First-principles data

[HSE06] AlAsSSe3 (P1), uniaxial strain ∥ [010]: -0.8%: cell volume per atom = 27.5 A^3/atom
[PBEsol] W2CoRh (P1), ordered P1 structure with 50% unlike-atom pairs: cell volume per atom = 13.6 A^3/atom
[TASK] Al2TeO6 (P-31m): effective mass of electrons = 0.41 m_0
[r2SCAN] GeSi12C (R3m), +0.5% biaxial strain in the (0001) plane: cell volume per atom = 19.1 A^3/atom